Simulation summary

We ran DFT-r2SCAN on Nb2CSi (P63/mmc) and found that its formation energy from the elements is -0.64 eV per atom.

When Pb$_{6}$SnS$_{7}$ (R$\bar{3}$) is calculated with MACE-MPA-0 (machine-learned potential), the formation energy from the elements is -0.52 eV per atom.

We ran DFT-PBEsol on Mo$_{3}$W$_{5}$Cr (Imm2) and found that its formation energy from the elements is 0.03 eV per atom.

When TiCuGeSi (P4/nmm) is calculated with DFT-HSE06 (remark: doubtful: it includes the strain energy of another functional's geometry), the formation energy from the elements is -0.41 eV per atom.

We ran PET-MAD-S 1.6 (machine-learned potential) on LiHg$_{2}$GaTe$_{4}$ (I$\bar{4}$2m) and found that its formation energy from the elements is -0.49 eV per atom.

When Hf$_{6}$MnAs$_{2}$ (P$\bar{6}$2m) is calculated with MS-B86bl (remark: doubtful: it includes the strain energy of another functional's geometry), the formation energy from the elements is -0.61 eV per atom.

When Ru$_{2}$Co$_{3}$Al$_{5}$ (P4/mmm) is calculated with r2SCAN+rVV10, the formation energy from the elements is -0.59 eV per atom.

When Ca2RhAl (R3m) is calculated with DFT-PBEsol, the formation energy from the elements is -0.43 eV per atom.

When a sheet of TeAsCl (P3m1) (1 layer) is calculated with PET-MAD-S 1.6+D3(BJ) (machine-learned potential), the formation energy from the elements is -0.28 eV per atom.

We ran MACE-MPA-0 (machine-learned potential) on ZnIn2SnN4 (Pmm2) and found that its formation energy from the elements is 0.07 eV per atom.

We ran DFT-PBEsol on Nb$_{3}$Ti$_{3}$Ge$_{2}$Si (P$\bar{6}$2m) and found that its formation energy from the elements is -0.66 eV per atom.

When Y$_{2}$Sc$_{6}$Sb$_{7}$As (Imm2) is calculated with SevenNet-l3i5 (machine-learned potential), the formation energy from the elements is -1.04 eV per atom.

We ran DFT-r2SCAN on Ca$_{2}$TiGeO$_{6}$ (I4/m) and found that its formation energy from the elements is -3.01 eV per atom.

When MnFe$_{4}$Co$_{2}$ (R3m) is calculated with DFT-PBEsol (remark: doubtful), the formation energy from the elements is 0.04 eV per atom.

We ran PET-OMAD-S (machine-learned potential) on Li3Ag3Au5 (Cm) and found that its formation energy from the elements is -0.29 eV per atom.

We ran DFT-HSE06 on LiSr$_{4}$TaNb$_{2}$O$_{12}$ (I4/mmm) and found that its formation energy from the elements is -2.99 eV per atom.